{"formula": "CNC(CH2)NC(ads) → CH2CNC(ads) + CN(ads) on Co(0001)", "xc": "optB88-vdW//rev-vdW-DF2", "remark": "the same calculation in rev-vdW-DF2 missed its lab check", "forward barrier Ea,fwd, referenced to the adsorbed reactant [eV]": 1.28}
{"formula": "the reaction CCCO* → C2* + CO* on Rh(211)", "xc": "RPBE//rev-vdW-DF2", "forward barrier Ea,fwd, referenced to the adsorbed reactant [eV]": 0.52}
{"formula": "decomposition of surface-bound Ni(CH2CCH2) to Ni* and CH2CCH2* on Si-terminated NiSi2 (111)", "xc": "RPBE//rev-vdW-DF2", "remark": "the saddle has no imaginary mode on a rigid slab", "forward barrier Ea,fwd, referenced to the adsorbed reactant [eV]": 0.14}
{"formula": "SiCl2N(CH3)2* → N(CH3)2* + SiCl2* on Si-terminated Mo3Si(110)", "xc": "optB88-vdW//rev-vdW-DF2", "remark": "the same calculation in rev-vdW-DF2 missed its lab check", "forward barrier Ea,fwd, referenced to the adsorbed reactant [eV]": 0.62}
{"formula": "SiHCH3* → SiCH3* + H* on the Si-terminated tetragonal MoSi2(112) surface", "xc": "optB88-vdW//rev-vdW-DF2", "remark": "the same calculation in rev-vdW-DF2 missed its lab check", "forward barrier Ea,fwd, referenced to the adsorbed reactant [eV]": 0.65}
{"formula": "loss of one I atom from adsorbed SiF2I2 to the Co/Si-terminated CoSi(100) surface, leaving SiF2I* and I*", "xc": "r²SCAN+rVV10//rev-vdW-DF2", "remark": "the same calculation in rev-vdW-DF2 missed its lab check; the slab's lower magnetic state isn't used", "forward barrier Ea,fwd, referenced to the adsorbed reactant [eV]": 0.15, "saddle-point energy with respect to the gaseous reactant [eV]": -1.25}
{"formula": "reaction Co(iPr-amd)2* → Co(CH3CH(CH2)NC(CH3)NCH(CH3)CH3)(iPr-amd)* + H* on Al/Co-terminated CoAl(110)", "case": "iPr-amd: N,N'-diisopropylacetamidinate", "xc": "rev-vdW-DF2", "remark": "this method missed its lab check; the program warned about an electronic state", "forward barrier Ea,fwd, referenced to the adsorbed reactant [eV]": 0.47}
{"formula": "reaction AlH(N(CH3)2)* → AlH* + N(CH3)2* on Al-terminated γ-TiAl(110)", "xc": "r²SCAN+rVV10//rev-vdW-DF2", "remark": "the same calculation in rev-vdW-DF2 missed its lab check; the slab's lower magnetic state isn't used", "forward barrier Ea,fwd, referenced to the adsorbed reactant [eV]": 0.83}
{"formula": "1,3-CHD* → cyclo[CH2CHCHCHCHCH]* + H* on the Mo(321) surface", "case": "chd: 1,3-cyclohexadiene", "xc": "rev-vdW-DF2", "remark": "this method missed its lab check", "forward barrier Ea,fwd, referenced to the adsorbed reactant [eV]": 0.49, "saddle-point energy with respect to the gaseous reactant [eV]": -2.47}
{"formula": "reaction Ir(chd)* → Ir(cyclo[CH2CHCHCHCHCH])* + H* on Ir(211)", "case": "chd: 1,3-cyclohexadiene", "xc": "optB88-vdW//rev-vdW-DF2", "remark": "the same calculation in rev-vdW-DF2 missed its lab check; the barrier may be far too high, as the path may not begin at the reactant's lowest pose", "forward barrier Ea,fwd, referenced to the adsorbed reactant [eV]": 0.83}
{"formula": "conversion of Ta(NH)Cl4* to Ta(HCl)NCl3* on N-terminated ε-TaN(10-11)", "xc": "RPBE//rev-vdW-DF2", "remark": "a bond is so stretched that an adsorbate may be little more than its pieces; the barrier may be too low, as DFT didn't follow the whole path; the barrier may be far too high, as the path may not begin at the reactant's lowest pose", "forward barrier Ea,fwd, referenced to the adsorbed reactant [eV]": 2.27}
{"formula": "reaction Ti(CH3CH(CH3)O)3(CH3C(CH3)O)* → Ti(CH3CH(CH3)O)3* + CH3C(CH3)O* on N/Ti-terminated TiN(100)", "xc": "RPBE//rev-vdW-DF2", "forward barrier Ea,fwd, referenced to the adsorbed reactant [eV]": 0.99}
{"formula": "the reaction SiClOCH3* → CH3O* + SiCl* on Si-terminated TaSi2(10-12)", "xc": "r²SCAN+rVV10//rev-vdW-DF2", "remark": "the same calculation in rev-vdW-DF2 missed its lab check", "forward barrier Ea,fwd, referenced to the adsorbed reactant [eV]": 0.07}
{"formula": "the reaction WH* → W* + H* on W(110)", "xc": "optB88-vdW//rev-vdW-DF2", "remark": "the same calculation in rev-vdW-DF2 missed its lab check", "forward barrier Ea,fwd, referenced to the adsorbed reactant [eV]": 0.17}
{"formula": "dissociation of adsorbed C2H4 into 2 adsorbed CH2 on Si-terminated TiSi(210) (b < c < a setting)", "xc": "RPBE//rev-vdW-DF2", "forward barrier Ea,fwd, referenced to the adsorbed reactant [eV]": 1.23, "saddle-point energy with respect to the gaseous reactant [eV]": 1.23}
{"formula": "reaction Mo((CH3)3CNH)((CH3)3CN)(NH3)* → Mo((CH3)3CN)(NH3)* + (CH3)3CNH* on Mo/N-terminated β-Mo2N(001)", "xc": "r²SCAN+rVV10//rev-vdW-DF2", "remark": "the same calculation in rev-vdW-DF2 missed its lab check; the program warned about an electronic state", "forward barrier Ea,fwd, referenced to the adsorbed reactant [eV]": 1.19}
{"formula": "reaction Al(EtCp)(CH3)2* → Al(EtCp)(CH3)* + CH3* on Al/Ni-terminated NiAl(110)", "xc": "rev-vdW-DF2", "remark": "this method missed its lab check", "forward barrier Ea,fwd, referenced to the adsorbed reactant [eV]": 0.17, "saddle-point energy with respect to the gaseous reactant [eV]": -1.07}
{"formula": "the reaction TaHBr4* → TaBr4* + H* on Al-terminated Al3Ta(110)", "xc": "optB88-vdW//rev-vdW-DF2", "remark": "the same calculation in rev-vdW-DF2 missed its lab check", "forward barrier Ea,fwd, referenced to the adsorbed reactant [eV]": 0.52}
{"formula": "AlH2(CH3)* dissociation into AlH2* and CH3* on the Al/Ir-terminated IrAl(110) surface", "xc": "optB88-vdW//rev-vdW-DF2", "remark": "the same calculation in rev-vdW-DF2 missed its lab check; a bond is so stretched that an adsorbate may be little more than its pieces; the barrier may be far too high, as the path may not begin at the reactant's lowest pose", "forward barrier Ea,fwd, referenced to the adsorbed reactant [eV]": 1.34}
{"formula": "CH3C* → CH2C* + H* on the Al-terminated Al3Ti(110) surface", "xc": "RPBE//rev-vdW-DF2", "forward barrier Ea,fwd, referenced to the adsorbed reactant [eV]": 0.85}
{"formula": "reaction PtI2(a) → PtI(a) + I(a) on PtSi(011), Si termination, b < a < c axis convention", "xc": "optB88-vdW//rev-vdW-DF2", "remark": "the same calculation in rev-vdW-DF2 missed its lab check", "forward barrier Ea,fwd, referenced to the adsorbed reactant [eV]": 0.28}
{"formula": "cyclo[CH2CH2CH2CH2CH2]* → cyclo[CH2CH2CH2CH2CH]* + H* on Al/Rh-terminated RhAl(110)", "xc": "optB88-vdW//rev-vdW-DF2", "remark": "the same calculation in rev-vdW-DF2 missed its lab check", "forward barrier Ea,fwd, referenced to the adsorbed reactant [eV]": 0.98, "saddle-point energy with respect to the gaseous reactant [eV]": 0.34}
{"formula": "the reaction Hf(NH2)I4* → Hf(HI)(NH)I3* on Hf/N-terminated HfN(100)", "xc": "optB88-vdW//rev-vdW-DF2", "remark": "the same calculation in rev-vdW-DF2 missed its lab check; the program warned about an electronic state", "forward barrier Ea,fwd, referenced to the adsorbed reactant [eV]": 1.58}
{"formula": "reaction HBr* → Br* + H* on Si-terminated ZrSi2(021) (axes c < a < b)", "xc": "r²SCAN+rVV10//rev-vdW-DF2", "remark": "the same calculation in rev-vdW-DF2 missed its lab check; the saddle is mainly another motion than the bond's breaking", "forward barrier Ea,fwd, referenced to the adsorbed reactant [eV]": 0.11, "saddle-point energy with respect to the gaseous reactant [eV]": -0.21}
{"formula": "CHC(CH)O(ads) → CHCO(ads) + CH(ads) on Ru(10-15)", "xc": "RPBE//rev-vdW-DF2", "forward barrier Ea,fwd, referenced to the adsorbed reactant [eV]": 0.89}
{"formula": "SiHCl2* → SiHCl* + Cl* on the Si-terminated tetragonal WSi2(112) surface", "xc": "RPBE//rev-vdW-DF2", "remark": "the surface itself rearranges", "forward barrier Ea,fwd, referenced to the adsorbed reactant [eV]": 0.60}
{"formula": "the reaction CH2CHCHCHCHCH* → CH2CHCHCCHCH* + H* on Cu(111)", "xc": "RPBE//rev-vdW-DF2", "forward barrier Ea,fwd, referenced to the adsorbed reactant [eV]": 1.30}
{"formula": "dissociation of adsorbed Al(N(CH3)2)I2 into adsorbed Al(N(CH3)2)I and I on Al/Sc-terminated Al3Sc(111)", "xc": "r²SCAN+rVV10//rev-vdW-DF2", "remark": "the same calculation in rev-vdW-DF2 missed its lab check", "forward barrier Ea,fwd, referenced to the adsorbed reactant [eV]": 0.15, "saddle-point energy with respect to the gaseous reactant [eV]": -2.26}
{"formula": "SiBr2I* → SiBrI* + Br* on the Si-terminated Mo5Si3(110) surface", "xc": "rev-vdW-DF2", "remark": "this method missed its lab check; the saddle has no imaginary mode on a rigid slab", "forward barrier Ea,fwd, referenced to the adsorbed reactant [eV]": 0.39}
{"formula": "CH2CH* -> CH2C* + H* on δ-Ni2Si(100) with Ni termination, in the b < a < c setting", "xc": "RPBE//rev-vdW-DF2", "forward barrier Ea,fwd, referenced to the adsorbed reactant [eV]": 0.99}
{"formula": "CH3NCH* → CH3NC* + H* on Ru/Si-terminated RuSi(110) with the CsCl structure", "xc": "rev-vdW-DF2", "remark": "this method missed its lab check", "forward barrier Ea,fwd, referenced to the adsorbed reactant [eV]": 0.98}
{"formula": "the reaction CNH2* → NH2* + C* on Si-terminated MnP-type RhSi(011) (axes b < a < c)", "xc": "r²SCAN+rVV10//rev-vdW-DF2", "remark": "the same calculation in rev-vdW-DF2 missed its lab check", "forward barrier Ea,fwd, referenced to the adsorbed reactant [eV]": 1.44}